Simulation summary

DFT-LDA run on Cd1 Hg4 Te5 in Cm, S_Te center (site 4 of 5), 1 in every 15 substituted (remark: doubtful: it includes the strain energy of another functional's geometry) finished: substitution energy = -0.10 eV
DFT (PBEsol) run on LiBiPb2O6 in R3, Hf substituting for Pb (site 2 of 2), 1 in 6 finished: substitution energy = -7.88 eV
DFT (PBE) run on C2 Nb1 Si1 in P6₃mc, Ta_Nb center, 1 in every 8 substituted finished: substitution energy = -0.08 eV
r2SCAN meta-GGA run on Br1 N1 Na2 in P-6m2, O_N center, 1 in every 8 substituted finished: substitution energy = -2.04 eV
DFT (PBE) run on O8 Si1 Ti1 Zr2 in I-4m2, Bi_Ti center, 1 in every 4 substituted finished: substitution energy = 8.16 eV
r2SCAN meta-GGA run on N6 Nb1 Ti5 in P-3m1, Zr_Nb center, 1 in every 4 substituted finished: substitution energy = -1.32 eV
DFT-LDA run on CsCl-type LiHg in Pm-3m, Ag_Hg center, 1 in every 16 substituted (remark: doubtful: it includes the strain energy of another functional's geometry) finished: substitution energy = 0.45 eV
r2SCAN+rVV10 run on lithium hexafluorotitanate in P4₂/mnm, Bi_Ti center, 1 in every 4 substituted finished: substitution energy = 8.22 eV
MACE-MPA-0 (machine-learned potential) run on Ti3CN2 in P-3m1, Cl substituting for N, 1 in 8 finished: substitution energy = 3.71 eV
PET-OMat-S (machine-learned potential) run on TiNiCu in I4mm, Fe substituting for Ni, 1 in 9 finished: substitution energy = 0.74 eV
DFT (PBEsol) run on B2 Mg3 O6 in Pnnm, Cu_Mg center (site 2 of 2), 1 in every 12 substituted finished: substitution energy = 5.12 eV
MACE-MPA-0 (machine-learned potential) run on Cd2ZnTe3 in Cm, In substituting for Zn, 1 in 5 finished: substitution energy = 0.63 eV
DFT (PBEsol) run on TiZrCN in R3m, Sn substituting for Zr, 1 in 7 finished: substitution energy = 5.80 eV
DFT (PBEsol) run on Ge1 Si5 in Cm, As_Si center (site 1 of 10), 1 in every 30 substituted (remark: doubtful) finished: substitution energy = 0.28 eV
DFT (PBEsol) run on Cd1 O4 Zn3 in P3m1, P_O center (site 2 of 4), 1 in every 16 substituted finished: substitution energy = 4.45 eV
r2SCAN meta-GGA run on Al1 N2 Y1 in R-3m, Mg_Y center, 1 in every 7 substituted finished: substitution energy = 2.22 eV
DFT-LDA run on La2 O9 Si3 in P6₃/m, B_Si center, 1 in every 6 substituted finished: substitution energy = 3.56 eV
DFT (PBEsol) run on Al2 Ga1 In1 O6 in Cm, Cd_Al center (6-fold site), 1 in every 6 substituted finished: substitution energy = 6.39 eV
PBE+D3(BJ) run on Al4 As1 P3 in P-4m2, Se_P center (site 2 of 2), +1.5% biaxial strain in the (001) plane, 1/12 doping (remark: doubtful: it includes the strain energy of another functional's geometry) finished: substitution energy = 0.45 eV
RPBE run on TaNbC2 in Pmma, Pb substituting for Nb, 1 in 8 (remark: doubtful: it includes the strain energy of another functional's geometry) finished: substitution energy = 7.62 eV
r2SCAN meta-GGA run on A15 trivanadium silicide in Pm-3n, Mo_V center, 1 in every 24 substituted finished: substitution energy = -0.04 eV
DFT (PBE) run on marcasite-type ruthenium diantimonide, Cu_Ru center, 1 in every 8 substituted finished: substitution energy = 1.13 eV
DFT (PBEsol) run on pyrite iridium oxide, Fe_Ir center, 1 in every 8 substituted finished: substitution energy = -1.21 eV
PET-OMAD-S+D3(BJ) (machine-learned potential) run on zinc-blende aluminum phosphide in F-43m, Ga_Al center, 1 in every 16 substituted finished: substitution energy = 0.29 eV